Task: estimate the HSE06 result for the (11-20) face of calcium metagermanate (space group #148) (thickness t = 7.7 Å).
Answer: conduction band minimum below the vacuum level 2.6 eV

Task: estimate the r²SCAN+D4 result for the (0001) surface of hcp Ca (space group P63/mmc) (12.8 Å film) (remark: doubtful).
Answer: DOS near EF (about ±0.2 eV) 1.290 states/eV per atom